First-principles data

compound, symmetry, case, theory, remark, result
Au4AgAl, C2/m, -, PBEsol, -, calculated band gap 0.00 eV
V2Cr2C3, C2/m, +0.5% biaxial strain in the (001) plane, r2SCAN, -, volume 9.8 Å³ per atom
TiNi₄Al₅, "P4/mmm, No. 123", "(001) biaxial strain, ε = +2%", PBEsol, -, calculated band gap 0.00 eV
Ga₈Se₅S₃, "P3m1, No. 156", at 0.5 GPa, GW (G0W0 from r2SCAN), -, calculated smallest direct gap 2.354 eV
Co₇Ge, "Fm-3m, No. 225", -, PBEsol, -, volume 10.7 Å³ per atom
SnPt2S3Se3, P3m1, -1.6% biaxial strain in the (0001) plane, HSE06+D3, -, strain normal to the (0001) plane 2.458 %
MnO (manganese(II) oxide), "Cm, No. 8", -, B1WC, -, magnetic moment 0.00 μB per atom
C₄N₅Se₃, "P-1, No. 2", "(001) biaxial strain, ε = +1%", LDA, "doubtful: the average over energy may be far from the value at the Fermi level itself, and can even change the other way", density of states within about 0.4 eV of the Fermi level 0.195 states/eV per atom
FePtNi4, Cmmm, -, r2SCAN, -, calculated band gap 0.00 eV
Pb₅CdSe₃S₃, "P4/mmm, No. 123", -, PET-MAD-S 1.6 (machine-learned potential), -, elastic constant C44 12.36 GPa; Poisson's ratio (Hill average) 0.300; longitudinal speed of sound in a polycrystal 3.318 km/s; transverse speed of sound in a polycrystal 1.773 km/s; elastic Debye temperature 196.1 K
SnZnSeTe, "P6₃mc, No. 186", -, AK13, -, hole mass (harmonic mean over directions) 0.421 m_e
KRuO₃, "R-3, No. 148", "(0001) biaxial strain, ε = +4.5%", r2SCAN, "doubtful: the average over energy may be far from the value at the Fermi level itself, and can even change the other way", density of states within about 0.2 eV of the Fermi level 0.541 states/eV per atom
Ni₅B₂, "Cmmm, No. 65", "spin-polarized, FM", HSE06, -, density of states within about 0.4 eV of the Fermi level 0.251 states/eV per atom; spin polarisation near the Fermi level -16.26 %; largest spin moment on one atom 0.983 μB
Ti₄RuAu, "P4/mmm, No. 123", uniaxial strain ∥ [001]: +2.4%, MS-PBEl, -, reflectance at 589 nm 58.88 %; refractive index at 589 nm 3.735; extinction coefficient at 589 nm 3.730; refractive index at 193 nm 1.134; extinction coefficient at 193 nm 2.375
YBr₃ (yttrium bromide), "P6₃/m, No. 176", -, PBEsol, -, volume 29.1 Å³ per atom
Y₃Se₄, "R-3m, No. 166", -, r2SCAN+rVV10, -, volume 26.9 Å³ per atom
Sc₂MnAuC, "P4/mmm, No. 123", -, LDA, not the ground state; doubtful, magnetic moment 0.00 μB per atom
C₁₂O₁₂Ru₄S₄, "I-43m, No. 217", at 4.5 GPa, optB88-vdW, -, electron effective mass 2.58 electron masses
TiWO5, Cm, -, PET-OMat-S (machine-learned potential), -, shear modulus (Hill average) 58.14 GPa; Young's modulus (Hill average) 155.3 GPa; Poisson's ratio (Hill average) 0.335; longitudinal speed of sound in a polycrystal 6.565 km/s; transverse speed of sound in a polycrystal 3.267 km/s; elastic Debye temperature 457.5 K
V2NbSe4Te2, P-6m2, -, rev-vdW-DF2, -, calculated band gap 0.00 eV
Yb₄P₂O, "I4/mmm, No. 139", -, MACE-MPA-0 (machine-learned potential), -, formation energy -1.83 eV per atom
Fe₂Ru₉Cu, "P4/mmm, No. 123", "ε_biax = +1.5% in the (001) plane, all other strains zero", v2-sregTM, -, magnetic moment 0.10 μB per atom
V2B, I4/mcm, -, MS-PBEl, -, calculated band gap 0.00 eV
C5H10N2S2, C2/c, -, rVV10, -, hole mass (harmonic mean over directions) 3.041 m_e